Within r²SCAN+rVV10, Al(CH3)3 on a clean MgO(100) slab (adsorbed without dissociation, 0.71/nm²) is found to have a d_min(C_ads-Mg_surf) of 2.53 Å, a d_min(Al_ads-O_surf) of 1.86 Å and a largest Al-C bond length change upon adsorption of 0.054 Å.